Computed values

| compound | space group | case | experiment | functional | calculated band-gap energy [eV] |
|---|---|---|---|---|---|
| monoclinic ordered MgGeSe1.5Te1.5 | Cm, monoclinic | - | - | rev-vdW-DF2 | 0.00 |
| Si4AsN3O2 | P1 | P1 order with 46% unlike pairs | - | GW (G₀W₀@HSE06) | 5.32 |
| tetragonal Ta2Ga | I4/mmm, tetragonal | using the Ta2Cd cell parameters | - | PBEsol | 0.00 |
| tetragonal Ba3ZnAs2O | P4/mmm, tetragonal | pressurized to 2 GPa | - | PBE0 | 1.71 |
| monoclinic C18H8N4O2 | C2/m, monoclinic | pressurized to 1 GPa | - | HSE06+D3 | 2.76 |
| monoclinic ordered Hf0.25Zr0.75S0.75Se1.25 | Cm, monoclinic | shear strain of +1.5% between the [010] and [100] directions | - | r²SCAN+D3(BJ) | 0.74 |
| IrCo3Ag | R3m | - | - | LDA | 0.00 |
| rhombohedral Mg2InSbO6 | R3, rhombohedral | +1% uniaxial strain parallel to [0001] | - | r²SCAN | 3.00 |
| rhombohedral Ge7STe6 | R-3m, rhombohedral | - | - | HSE06 | 0.44 |
| cubic RhGa2 | Fm-3m, cubic | using the RhSn2 cell parameters | - | PBEsol | 0.00 |
| cubic HfVF6 | Fm-3m, cubic | - | - | TASK | 2.71 |
| Cd3Sn2S3Te2 | R3m | - | - | AM05 | 0.00 |
| tetragonal Ta3Cu2 | I4/mmm, tetragonal | - | - | LDA+SOC | 0.00 |
| chalcopyrite AgAlSe2 | - | +0.5% uniaxial strain parallel to [001] | unstrained AgAlSe2 (chalcopyrite, I-42d): band gap = 2.55 eV | HSE06 | 2.32 |
| trigonal NbPt2SSe5 | P3m1, trigonal | pressurized to 1 GPa | - | r²SCAN+D3(BJ) | 0.00 |
| orthorhombic Ti3TaMn4 | Fmmm, orthorhombic | - | - | HISS | 0.00 |